Calculated properties

| Formula | Case | Theory | Remark | Result |
|---|---|---|---|---|
| bare anatase-phase TiO2 (101) substrate | surface Ti atom (bonded to 5 O, and to S of the adsorbate; 0.8 Å below the adsorbate-free surface's top heavy atom) beside intact adsorbed MeSH, surface concentration Γ = 0.86 nm⁻² | PBEsol ΔSCF on r2SCAN+rVV10 geometries | its lab check passed, but had no case like this; its calibration, in a metal, may not carry over; less sure for a transition metal in a compound | Ti 2p3/2 binding energy (referenced to the vacuum level of the adsorbate-free surface, calibrated to one measured line) 462.88 eV |
| bare C54-TiSi2(001) | surface Ti atom (bonded to 8 Si, and to Br of the adsorbate; 0.1 Å above the adsorbate-free surface's top heavy atom; one of 2 alike) beside reacted Br2 (split into 2 × Br (on Ti)), coverage 0.64 per nm² | PBEsol ΔSCF on r2SCAN+rVV10 geometries | its lab check passed, but had no case like this; the thin slab distorts; the surface is metastable, as it has a lower form; its calibration, in a metal, may not carry over; other products may be lower | Ti 2p3/2 core-level binding energy (CLBE, Fermi-level reference, aligned to one measured peak) 454.18 eV |
| bare TiN(100) | surface Ti atom (bonded to 5 N, and to Si of the adsorbate; 0.1 Å below the adsorbate-free surface's top heavy atom) beside reacted SiBr4 (split into Br3Si (on Ti) and Br (on Ti)), coverage 0.86 per nm² | RPBE ΔSCF on r2SCAN+rVV10 geometries | its lab check passed, but had no case like this; its calibration, in a metal, may not carry over; other products may be lower | Ti 2p3/2 core-level binding energy (CLBE, Fermi-level reference, aligned to one measured peak) 454.77 eV |
| bare Cu(111) | Ti atom (bonded to 4 O, and to Cu of the surface) of intact adsorbed Ti(OMe)4, coverage 1.14 per nm² | PBEsol ΔSCF on r2SCAN+rVV10 geometries | its lab check passed, but had no case like this; its calibration, in a metal, may not carry over; less sure for a transition metal in a compound | Ti 2p3/2 core-level binding energy (CLBE, Fermi-level reference, aligned to one measured peak) 456.05 eV |
| clean (0001) surface of titanium | surface Ti atom (bonded to 9 Ti, and to Cl of the adsorbate; 0.1 Å below the adsorbate-free surface's top heavy atom; one of 4 alike) beside reacted HfCl4 (split into Cl2Hf (on Ti) and 2 × Cl (on Ti)), surface concentration Γ = 0.84 nm⁻² | RPBE ΔSCF on r2SCAN+rVV10 geometries | its lab check passed, but had no case like this; other products may be lower | Ti 2p3/2 core-level binding energy (CLBE, Fermi-level reference, aligned to one measured peak) 453.73 eV; binding energy offset of the titanium 2p3/2 photoemission peak from the substrate's own peak -0.01 eV |
| amorphous HfO2 film with TiN(001) top and bottom electrodes and 5.2 × 10¹⁴ cm⁻² of extra oxygen | Ti atom (bonded to 5 N at 2.00 to 2.13 Å and 1 F at 2.17 Å; bonded to the added F; 4.1 Å into the electrode from the electrode's other outer plane) at interstitial F (2.3 Å into the electrode from the electrode's outer plane) in a stack | LAK ΔSCF on r2SCAN geometries | atoms' shifts narrowly missed their lab check; one small model of the interface; the stack has a lower, rebuilt form; includes a wider rearrangement of the stack; atoms move off their sites; a lower structure may be missing | Ti 2p3/2 XPS peak position in binding energy (E_F = 0, calibrated to one measured peak) 454.83 eV; Ti 2p CLS vs. the average BE in the defect-free electrode interior -0.10 eV |
| o-phase Hf0.5Zr0.5O2 MIM stack (TiN(111) electrodes, O excess of 5.6 atoms nm⁻²) | Ti atom (bonded to 3 N at 2.00 to 2.09 Å, 1 F at 2.12 Å and 1 O at 2.19 Å; bonded to the added F; in the electrode's outer plane that the polarization points away from) at interstitial F (2.1 Å into the orthorhombic Hf0.5Zr0.5O2 from the electrode's outer plane that the polarization points away from) in a stack | PBEsol ΔSCF on r2SCAN geometries | atoms' shifts narrowly missed their lab check; one small model of the interface; the oxide has a head-to-head domain wall | Ti 2p3/2 XPS peak position in binding energy (E_F = 0, calibrated to one measured peak) 455.45 eV; Ti 2p CLS vs. the average BE in the defect-free electrode interior -0.15 eV; initial-state contribution to the Ti 2p core-level shift relative to the mean line position inside the electrode without the defect 0.05 eV; screening term of ΔBE(Ti 2p) vs. avg. BE inside the electrode without the defect -0.20 eV |
| pristine GaAs(110) | Ti atom (in Cl3Ti; bonded to 3 Cl, and to As of the surface) of the adsorbed product of the step TiCl4 → TiCl3* + Cl*, surface concentration Γ = 0.74 nm⁻² | PBEsol ΔSCF on r2SCAN+rVV10 geometries | its lab check passed, but had no case like this; its calibration, in a metal, may not carry over; the product may have lower forms; less sure, as electrons probably drifted into a level that the hole pulls down; less sure for a transition metal in a compound | Ti 2p3/2 binding energy (referenced to the vacuum level of the adsorbate-free surface, calibrated to one measured line) 460.96 eV |
| amorphous Ta2O5 between TiN(001) electrodes with 5.2 more O per nm² | Ti atom (bonded to 1 O at 1.80 Å and 4 N at 1.98 to 2.28 Å; 2.3 Å from the defect's centre; in the electrode's outer plane) at an N vacancy (in the electrode's outer plane) in a stack | LAK ΔSCF on r2SCAN geometries | atoms' shifts narrowly missed their lab check; one small model of the interface | Ti 2p3/2 XPS peak position in binding energy (E_F = 0, calibrated to one measured peak) 455.76 eV; Ti 2p CLS vs. the average BE in the defect-free electrode interior 0.84 eV |
| α-Al2O3 (0001) (hydroxylated, bridging OH: 15.3 nm⁻²) | Ti atom (in ClTi; bonded to Cl, and to 3 O of the surface) of the adsorbed product of the step O-H* + (O)2TiCl2* → (O)3TiCl* + HCl (earlier: TiCl4 binds at O-H and loses Cl as HCl, then the grafted group loses Cl as HCl to another O-H), surface concentration Γ = 0.73 nm⁻² | HSE06 ΔSCF on r2SCAN+rVV10 geometries | its lab check passed, but had no case like this; its calibration, in a metal, may not carry over; the product may have lower forms; less sure, as electrons probably drifted into a level that the hole pulls down; less sure for a transition metal in a compound | Ti 2p3/2 binding energy (referenced to the vacuum level of the adsorbate-free surface, calibrated to one measured line) 461.37 eV |
| Ru(0001)/a-SiO2/Ru(0001) (+1.1 O/nm²) | added Ti atom (bonded to 4 O at 1.77 to 1.89 Å; 2.6 Å into the amorphous SiO2 from the electrode's outer plane) at Ti on Si's site (2.6 Å into the amorphous SiO2 from the electrode's outer plane) in a stack | LAK ΔSCF on r2SCAN geometries | atoms' shifts narrowly missed their lab check; one small model of the interface; a final state screened by an electron from the metal, up to 1 eV under the poorly screened one; the oxide's binding energies are probably too high | Ti 2p3/2 XPS peak position in binding energy (E_F = 0, calibrated to one measured peak) 456.23 eV |
| Ir(111) with one fcc-bound O atom per four top-layer Ir atoms (2×2 periodicity) | Ti atom (bonded to 4 F, and to O of the surface) of intact adsorbed TiF4, surface concentration Γ = 0.98 nm⁻² | PBEsol ΔSCF on r2SCAN+rVV10 geometries | its lab check passed, but had no case like this; partly dissociated, with a bond stretched by over 18%; its calibration, in a metal, may not carry over; a bond of the surface opens; less sure for a transition metal in a compound | Ti 2p3/2 core-level binding energy (CLBE, Fermi-level reference, aligned to one measured peak) 456.04 eV |